DFT results

Compound & Space group & System & Functional & Remark & Result \\
\hline
GaZnCuIr & - & (100) film, roughly 10 Å in thickness, outermost Cu sites occupied by Au & PBEsol & doubtful & density of states within about 0.2 eV of the Fermi energy 0.417 states/eV per atom \\
ULi$_{2}$N$_{2}$ & No. 164 & (11$\bar{2}$0) face, 8.6-Å-thick slab & LDA+SOC & - & density of states within about 0.2 eV of the Fermi energy 1.137 states/eV per atom; maximum local spin moment 1.170 μB; largest magnitude of the atomic orbital moment μ$_{L}$ 1.376 μB \\
BaScSi & P4/nmm & (100) surface, 9.5 Å film & r2SCAN & - & density of states within about 0.2 eV of the Fermi energy 1.178 states/eV per atom \\
Fe$_{2}$BaSi$_{2}$ & No. 139 & (100) face, 8.1-Å-thick slab & HSE06 & - & density of states within about 0.2 eV of the Fermi energy 0.367 states/eV per atom; spin polarization P close to the Fermi level 53.51 %; maximum local spin moment 2.859 μB \\